First-principles data

compound, symmetry, case, functional, remark, result
PbCl2, -, "sheet, +3% biaxial strain in its plane", DFT (PBEsol), -, strain energy 5.601 meV/atom; mean in-plane stress (σxx + σyy)/2 (negative in compression) 0.614 N/m
wurtzite BeO, P6_3mc, +2% uniaxial strain along [11-20], MACE-MPA-0 (machine-learned potential), -, strain energy 2.800 meV/atom; tension-positive uniaxial stress 6.234 GPa
ordered Mg0.5Zn0.5O, R-3m, "+2% biaxial strain in the (0001) plane, other dimensions held", rigid-ion Morse (force field), -, strain energy 9.475 meV/atom; mean in-plane stress σ∥ (positive = tensile) 7.779 GPa
Ag2CuSn, Pmm2, +1% uniaxial strain along [001], PET-OMat-S (machine-learned potential), -, strain energy 0.248 meV/atom; tension-positive uniaxial stress 0.385 GPa
B3N2P, Cm, -2.4% uniaxial strain along [010], DFT (PBEsol), -, strain energy 8.381 meV/atom; tension-positive uniaxial stress -14.90 GPa
Pt3ZnO6, Cmmm, +1% uniaxial strain along [100], PET-OMat-S (machine-learned potential), -, strain energy 0.893 meV/atom; tension-positive uniaxial stress 2.416 GPa
HfWO5, Pc, +4.5% shear strain between [010] and [100], DFT (PBE), -, strain energy 4.166 meV/atom; τ 2.082 GPa
ordered Ga0.5Al0.5P, R3m, +3% biaxial strain in the (0001) plane, GFN1-xTB (tight binding), -, strain energy 17.56 meV/atom; mean in-plane stress σ∥ (positive = tensile) 4.067 GPa
Ba2ZrPbO6, Fm-3m, -2% biaxial strain in the (001) plane, PET-OMat-S (machine-learned potential), -, strain energy 10.68 meV/atom; mean in-plane stress σ∥ (positive = tensile) -5.688 GPa
Sr3ZrTi2O9, P4/mmm, +1% biaxial strain in the (110) plane, MACE-MPA-0 (machine-learned potential), -, strain energy 2.591 meV/atom; mean in-plane stress σ∥ (positive = tensile) 3.101 GPa
rock-salt CaO, Fm-3m, +2% biaxial strain in the (001) plane, PET-MAD-S 1.6 (machine-learned potential), -, strain energy 7.717 meV/atom; mean in-plane stress σ∥ (positive = tensile) 4.268 GPa
MnFe3N, P4/mmm, +2.25% shear strain between [001] and [110], MACE-MPA-0 (machine-learned potential), -, strain energy 1.675 meV/atom; τ 2.243 GPa
Fe3Co3Mg2C2, P4mm, -0.5% uniaxial strain along [110], SevenNet-0 (machine-learned potential), -, strain energy 0.125 meV/atom; tension-positive uniaxial stress -0.734 GPa
Cs2Pt3S2Se2, Fmm2, +2% biaxial strain in the (001) plane, PET-OMAD-S+D3(BJ) (machine-learned potential), -, strain energy 5.487 meV/atom; mean in-plane stress σ∥ (positive = tensile) 1.764 GPa
MgCdZn2O4, Amm2, +1.5% shear strain between [001] and [010], DFT (PBEsol), -, strain energy 0.153 meV/atom; τ 0.249 GPa
2H delafossite AgAlO2, -, +0.5% biaxial strain in the (0001) plane, CHGNet 0.3.0 (machine-learned potential), -, strain energy 0.430 meV/atom; mean in-plane stress σ∥ (positive = tensile) 1.192 GPa
CuS, P42/mmc, "+1% uniaxial strain along [110], other dimensions held", MACE-MPA-0 (machine-learned potential), -, strain energy 0.382 meV/atom; tension-positive uniaxial stress 0.683 GPa
GaN, -, +1.5% biaxial strain in the (0001) plane, PET-OMat-S (machine-learned potential), -, strain energy 6.697 meV/atom; mean in-plane stress σ∥ (positive = tensile) 5.887 GPa
GeTiO4, P312, "+1% biaxial strain in the (0001) plane, other dimensions held", DFT (PBEsol), -, strain energy -0.043 meV/atom; mean in-plane stress σ∥ (positive = tensile) 0.270 GPa
ordered Si0.5Ge0.5, P2_1/m, +1% biaxial strain in the (001) plane, GFN1-xTB (tight binding), -, strain energy 2.120 meV/atom; mean in-plane stress σ∥ (positive = tensile) 1.459 GPa
MnPtNi6, P4/mmm, -1% uniaxial strain along [110], MACE-MPA-0 (machine-learned potential), -, strain energy 0.988 meV/atom; tension-positive uniaxial stress -2.724 GPa
CaSn3Se2S2, P4/mmm, +2% biaxial strain in the (001) plane, PET-OMAD-S (machine-learned potential), -, strain energy 7.978 meV/atom; mean in-plane stress σ∥ (positive = tensile) 2.478 GPa
NiCuAl2, P2/m, -1% biaxial strain in the (001) plane, EAM (force field), doubtful: it relaxed to a cell whose proportions differ from the given one's by over 8%, strain energy 1.441 meV/atom; mean in-plane stress σ∥ (positive = tensile) -1.636 GPa
PbGe2SnTe5, P3m1, +1% biaxial strain in the (0001) plane, rev-vdW-DF2, -, strain energy 0.867 meV/atom; mean in-plane stress σ∥ (positive = tensile) 0.472 GPa
ordered Mg0.5Zn0.5SnO3, R3, +3.6% biaxial strain in the (0001) plane, PBE+D3, -, strain energy 29.76 meV/atom; mean in-plane stress σ∥ (positive = tensile) 10.76 GPa
Ba2SrTi3O9, Amm2, "+2.4% biaxial strain in the (001) plane, other dimensions held", rigid-ion Morse (force field), doubtful, strain energy 16.92 meV/atom; mean in-plane stress σ∥ (positive = tensile) 8.480 GPa
brookite (TiO2), -, -2% uniaxial strain along [001], PET-OMAD-S (machine-learned potential), -, strain energy 2.602 meV/atom; tension-positive uniaxial stress -3.941 GPa
Mg6S4TeSe, P3, -1.2% biaxial strain in the (0001) plane, DFT (PBEsol), -, strain energy 1.794 meV/atom; mean in-plane stress σ∥ (positive = tensile) -0.977 GPa
ordered CdSn0.5Si0.5O3, R3, -1.2% biaxial strain in the (10-10) plane, PET-OMat-S (machine-learned potential), -, strain energy 2.544 meV/atom; mean in-plane stress σ∥ (positive = tensile) -2.807 GPa
stannite Cu2CdSnS4, I-42m, +1.2% biaxial strain in the (001) plane, PBE+D3, -, strain energy 1.480 meV/atom; mean in-plane stress σ∥ (positive = tensile) 0.890 GPa
CsO3Cl, Pmn2_1, +1.5% biaxial strain in the (100) plane, PET-OMAD-S+D3(BJ) (machine-learned potential), -, strain energy 0.731 meV/atom; mean in-plane stress σ∥ (positive = tensile) 0.435 GPa
Lu2Si2O7, Fd-3m, +1% uniaxial strain along [110], DFT (r2SCAN), -, strain energy 0.976 meV/atom; tension-positive uniaxial stress 3.880 GPa